First-principles data

formula	symmetry	method	result
Cd1 Cs1 Te3 Y1	R3m, No. 160	HSE06	calculated band gap 2.08 eV
NbRu3Sn2	P-3m1	PBE	net magnetic moment μ 0.09 μB per atom
RbZn4As3	P4/mmm	r2SCAN	shear modulus μ 22 GPa; elastic modulus 54 GPa
Bi2 Cs1 Ga1 O5	C2/m, No. 12	r2SCAN	density 6.66 g/cm3; signed distance to the hull of all other phases (positive above) 48 meV atom⁻¹; atomization energy per atom 4.04 eV per atom